Computed values

According to HSE06 hybrid DFT, Sc on Hf's site next to interstitial Cu in monoclinic HfO2 (space group P21/c) (charge +1, spin 1/2, about C1 symmetry, nucleus: O with 1 Cu at 1.90 Å, 2 Hf at 2.10 to 2.17 Å and 1 Sc at 2.22 Å, 1.9 Å from the atom with the most spin) has a principal component of A(¹⁷O) with the smallest absolute value of -17.0 MHz, a ¹⁷O HFC principal value A$_{ii}$ (second largest in magnitude) of -17.1 MHz, a ¹⁷O principal hyperfine coupling constant (largest in magnitude) of -66.4 MHz and a core-polarisation term of the isotropic ¹⁷O HFCC of 13.1 MHz. At the r²SCAN ΔSCF on r²SCAN+rVV10 geometries level, a surface Si atom (bonded to 3 Si, and to Si of the adsorbate; 1.6 Å below the adsorbate-free surface's top heavy atom) beside reacted SiF2 (turned into F2HOSi (with OH from the slab, on Si)) on Si(100)-(2×1) with one OH and one H coadsorbed on each dimer in a non-alternating arrangement along the row (coverage = 0.85/nm2) (remark: its lab check passed, but had no case like this; the surface is metastable, as it has a lower form; other products may be lower) shows a Si 2p3/2 binding energy (referenced to the vacuum level of the adsorbate-free surface, calibrated to one measured line) of 103.69 eV, a ΔE$_B$(Si 2p3/2) relative to the substrate line of 0.12 eV, a ΔBE_initial(Si 2p3/2) vs. substrate peak of -0.07 eV and a final-state relaxation term in BE(Si 2p3/2) − BE(substrate Si 2p3/2) of 0.19 eV. According to RPBE//rev-vdW-DF2, the reaction Ru(cymene)(chd)* → Ru(cyclo[C(CH(CH2)(CH3))CHCHC(CH3)CHCH])(chd)* + H* on Ru(10-15) precovered with 5.9 O per nm² (1.69 nm² cell, chd: 1,3-cyclohexadiene, cymene: p-cymene) (remark: the layer rearranges into a higher form than its reference, and a lower one may exist; the search may have missed a lower arrangement of the layer; the clean surface was searched harder than the layer) has a ΔE$_{TS}$ relative to the clean surface (gas-phase reference for both) of 2.65 eV. According to HSE06 hybrid DFT, interstitial O near the interface of amorphous HfO2 on amorphous InGa3Zn2O8 (1.1 Å into the amorphous InGa3Zn2O8 from interface 1, bonded to 1 Hf + 1 O at charge +2, bonded to 1 Ga + 1 Hf + 1 In at charge -2) (remark: one site in one model; this method missed its lab check) has an effective Hubbard correlation energy U of the defect at charge +1 of 0.06 eV. At the r²SCAN+rVV10 level, initially bare GaN(10$\bar{1}$0), after replacing 1.0 N per nm² by 3 Br each (surface unit cell of 0.99 nm²) (remark: from a provisional projection) shows a ⟨ICOHP⟩ of Br–Ga bonds, added Br bound to 1 Ga of -6.67 eV and an average Br–Ga ICOBI of added Br atoms coordinated to 1 Ga of 0.94. According to r2SCAN meta-GGA, the point defect Cl$_{i}$ in NTi$_2$ (space group No. 136) (additional low-energy Cl_i geometry, neighbours Ti ×6 and N ×2, nearest pristine-lattice Ti site at 1.77 Å) has a partial charge on chlorine from Bader analysis of -1.04 e and a volume of the Cl atom's Bader basin of 15.2 Å^3. At the RPBE level, Cd substituting for Ti at the (11-21)[1-100] symmetric tilt grain boundary in hcp Ti (1 Cd atom per 0.25 nm² of GB, loaded normal to the GB at 0 K, lateral dimensions fixed, 36-site bicrystal, minimum width 5.1 Å, GB spacing 13 Å, strain relative to the clean bicrystal length, tension positive) (remark: a lower structure of the boundary may exist; the cell's two boundaries interact; the boundary hardly binds this guest, so it's unlikely to reach this coverage) shows a normal stress at 0% elongation of -0.7 GPa, a normal stress at 3% elongation of 3.7 GPa, a normal stress at 6% elongation of 7.2 GPa, a normal stress at 9% elongation of 9.3 GPa, a normal stress at 12% elongation of 10.8 GPa and a normal stress at 12.75% elongation of 11.2 GPa. At the HSE06//r²SCAN+rVV10 level, the reaction HBr(g) → HBr(surface, split or whole) on rearranged form of bare monoclinic ZrO2(001), after adsorbing 8.4 HBr per nm² (1.07 nm² cell) (remark: not checked against measurements; a rebuilt layer, which a real surface needn't reach) shows a mean reaction energy between zero coverage and this coverage of -1.10 eV and an interval-averaged reaction energy (coverage from 5.6/nm² to the current coverage) of -0.72 eV. According to harmonic transition-state theory on rev-vdW-DF2, SiH$_3$SiHSiH$_3$(ads) → SiH$_3$SiH(ads) + SiH$_3$(ads) on mixed-terminated (Si/Ti) Ti$_5$Si$_3$(0001) (remark: this method missed its lab check on barriers; the program warned about an electronic state; the barrier may be far too high, as the top wasn't joined to the reactant; no saddle, as the path falls straight to the products) has a log₁₀ of the forward rate constant k$_f$ (s⁻¹) at 200 °C of 9.2, a log₁₀ of the forward rate constant k$_f$ (s⁻¹) at 300 °C of 9.8, a log₁₀ of the forward rate constant k$_f$ (s⁻¹) at 400 °C of 10.2 and a log10(k$_{rev}$/s⁻¹) at 300 °C, per site at unit coverages of -0.1. According to DD-RSH-CAM, the point defect Ca$_{Ta}$ in orthorhombic N$_5$Ta$_3$ (Wyckoff position 4c, coordinated by 6 N at an average distance of 2.08 Å) (remark: this charge state isn't settled) has a shortest Ca–N separation, defect charge +1 of 2.35 angstrom, an off-centre displacement of the Ca atom at charge +1 of 0.31 angstrom, a shortest Ca–N separation, defect charge -3 of 2.19 angstrom and an off-centre displacement of the Ca atom at charge -3 of 0.01 angstrom. At the r²SCAN-D4/SMD//B3LYP-D4 level, the aqueous cleavage of the Si-H bond of SiH(SiH3)2-H (a cluster model of silicon) by HF (2 further explicit waters, etchant at 1 mol/L, associative path) (remark: this method missed its lab check; the change with temperature is unreliable) shows a log10 of the Eyring rate constant per bond (s⁻¹) at 80 °C and 1 M etchant of -4.9. According to HSE06 hybrid DFT, the Zn$_{Ga}$–N$_{O}$ pair in GaInO$_4$Zn (space group No. 10) (cation-ordered model, O sublattice site surrounded by 1 Ga + 3 In at 2.15 Å on average, spin moment 1 μB at charge +3 and 2 μB at charge +2, higher-energy local minimum at charge +2) (remark: it has rearranged away from the named sites; an unsure charge correction; such barriers missed their lab check, and real ones can be far lower) has a hole capture barrier E$_b$ (classical, CCD, initial charge state q = +2) of 0.71 eV.